compound	space group	functional	result
BiSn2K2As	Pmn2_1	HSE06 with spin-orbit coupling	bandgap calculated using HSE06 with SOC 0.25 eV; HSE06 spin splitting at the valence band maximum 159 meV; VBM Rashba splitting coefficient calculated with HSE06 3.68 eV Å; proportion of spin along one axis at the top of the valence band (HSE06 functional) 100 %; overall uniaxial spin fraction at the valence band maximum in HSE06 85 %; HSE06 spin-splitting energy ΔE at the CBM 36 meV
CaSiH	R-3m	r2SCAN+rVV10	volume 17.2 A^3/atom
Cd3O2Cl2	P2_1/c	r2SCAN+rVV10	volume 18.2 A^3/atom
Li3Ga	P63/mmc	r2SCAN, from the optical spectrum	intraband plasma energy ħω_p 5.78 eV
IrBa2SiC6	P-6m2	DFT-r2SCAN	volume 16.1 A^3/atom
CaLi2SiTe4	I-42m	DFT-r2SCAN	formation energy -0.93 eV per atom
ZrOSe	P4/nmm	DFT-r2SCAN	calculated E_P at the smallest direct gap 0.00 eV; calculated energy of the absorption threshold above the fundamental gap 0.52 eV
MnLiS2	P4/mmm	DFT-r2SCAN	maximum local moment m_max 3.95 μ_B; saturation magnetization 0.75 T; absolute value of the spin polarization at E_F 100 %; ferromagnetic stabilization energy relative to the lowest competing magnetic order 27 meV per magnetic atom